DFT results

Within revPBE, C2 Si1 Zr1 [P3m1] is found to have a hole mass (harmonic mean over directions) of 0.626 m_e.

Within optB88-vdW, Ba3 O9 Sn1 Ti2 [P4/mmm] is found to have a hole mass (harmonic mean over directions) of 1.323 m_e.

Within r2SCAN meta-GGA, Bi4SeS5 [P21/m] (remark: doubtful) is found to have a hole mass (harmonic mean over directions) of 0.940 m_e.

Within DFT (PBE), Al2 Cd1 Hg1 In2 O8 [Pm] (remark: doubtful) is found to have a hole mass (harmonic mean over directions) of 2.684 m_e.